First-principles data

trisilylamine adsorbed on bare β-Si3N4(0001), coverage 0.67 per nm², intact by r2SCAN+rVV10 (remark: the surface is metastable, as it has a lower form; at best metastable, as a reacted form is lower in r2SCAN+rVV10) → closest bonding distance of adsorbate H to surface Si 1.65 Å, largest Si-H bond length change upon adsorption 0.055 Å